## monoclinic SiGe3Cl8 (Pm, #6)
HSE06+D3 results
average distance from Si to its 2 nearest neighbors: 2.033 Å
average distance from Ge to its 2 nearest neighbors: 2.140 Å

## Y4Si3Ge (Cm)
DFT (r2SCAN) results
average distance from Si to its 2 nearest neighbors: 2.529 Å
average distance from Ge to its 2 nearest neighbors: 2.583 Å